Calculated properties

tetragonal P4mm PbZr0.5Ti0.5O3(001) ferroelectric capacitor with Cr(001) electrodes under short-circuit boundary conditions, 17 cation planes thick, ending in (Zr,Ti)O2, ordered alloy, bcc Cr strained to fit the film, abrupt single-domain model by r²SCAN+rVV10 (remark: not checked against measurements) → out-of-plane strain in the film's middle (relative to the bulk at the same in-plane lattice) -0.3 %, mean out-of-plane polar cation-anion offset in the bulk 0.42 Å